Simulation summary

Calculations on a freestanding (112) thin film (t = 0.66 nm) of tetragonal NbP (niobium phosphide) (space group I4₁md) (asymmetric slab of 6 atomic layers, ordered O adlayer of 3.4 atoms/nm² on the Nb-terminated top surface, T = 300 K, transport along [111̄]) with PBEsol + non-self-consistent spin-orbit coupling on rescaled r2SCAN geometries (remark: not checked against measurements; for the clean film: functionals differ widely on its moments) yield a ballistic conductance normalized to the clean-film value in the same crystallographic direction of 0.679.